LC-ωPBE-D3(BJ)/SMD//B3LYP-D4 run on H2O2-induced oxidation in water of the Si–Ge linkage in a SiH2(GeH3)–GeH3 cluster representing SiGe, single-step oxidation in 1 M etchant, 4 extra water molecules treated explicitly (remark: this method missed its lab check; the change with temperature is unreliable; ωB97M-V's barriers for Ge and SiGe are far above those from measured etch rates) finished: log₁₀(k_TST/s⁻¹) per bond (80 °C, [etchant] = 1 M) = -10.4
B3LYP-D4/C-PCM with no outer waters run on aqueous [Cu(C5H7O2)2]⁻ ion, distorted trigonal planar, singlet, ligand bound by 1 C and 2 carbonyl O; ligand, in any protonation state: acetylacetonate finished: highest harmonic frequency = 3206 cm^-1
harmonic transition-state theory on RPBE//rev-vdW-DF2 run on reaction Rh(CH2CHCHCH2)(Cp)* → Rh(CH2CHCHCH2)* + (Cp)* on Rh(211) precovered with 7.9 NH per nm², surface cell area 1.78 nm² (remark: may be too fast, as any rise to the separated fragments isn't counted; the reactant is unbound in this method, so this means little) finished: log10 of the forward rate constant in s⁻¹ at 200 °C = -9.0, log10 of the forward rate constant in s⁻¹ at 300 °C = -5.4, log10 of the forward rate constant in s⁻¹ at 400 °C = -2.8
HISS run on zinc-blende GaAs, W-on-Ga substitution, net spin moment: 2 μB for charge +1, 1 μB for charge 0 (remark: the spin is unsure; from an extrapolated curve; such barriers missed their lab check, and real ones can be far lower) finished: classical electron-capture energy barrier from the crossing of the configuration-coordinate curves, initial charge +1 = 0.99 eV